Simulation summary

According to GGA-PBEsol, monoclinic BaHBrCl [Pm, monoclinic] (under 4 GPa pressure) has a lowest ω_opt(Γ) (< 0 if imaginary) of 49.19 cm-1.

According to SevenNet-0 (machine-learned potential), Sr3CaZn2 [P4/mmm] has an elastic constant C44 of 10.15 GPa, a Poisson's ratio (Hill) of 0.288, a longitudinal wave velocity of the polycrystalline aggregate of 3.034 km/s, an isotropic aggregate VS of 1.655 km/s and a θD from elastic constants of 165.7 K.

At the PBEsol+D3(BJ) level, LaInAl3 [I4mm] shows an E_f of -0.30 eV per atom.

At the r2SCAN+rVV10 level, NiAs-type titanium monosulphide (remark: doubtful: the average over energy may be far from the value at the Fermi level itself, and can even change the other way) shows a density of states N(E) averaged over approximately EF ± 0.2 eV of 0.595 states/eV per atom.

According to PET-OMat-S (machine-learned potential), rhombohedral Sn₂AsS [R3̄m, rhombohedral] (uniaxial [112̄0] strain of -1.2%) has a lowest ω_opt(Γ) (< 0 if imaginary) of 27.06 cm-1.

According to r²SCAN, SrMg2TeO6 [R-3] (at 2.5 GPa) has a cell length a of 5.529 Å, a cell parameter along the c axis of 14.12 Å, a ρ_calc of 4.795 g/cc, an avg. NN distance rNN of 1.992 Å, a shortest Sr–X distance (X in the first shell) of 2.461 Å and a maximum first-shell bond length around strontium of 2.461 Å.

According to HSE06+BSE, Hf4N4SO [Cmmm] has a refractive index at 589 nm including excitonic effects of 2.599.

At the GFN1-xTB (tight binding) level, 3R-niobium(IV) selenide [R3m, rhombohedral] (remark: doubtful: it relaxed to a cell whose proportions differ from the given one's by over 8%) shows a lowest ω_opt(Γ) (< 0 if imaginary) of 94.60 cm-1.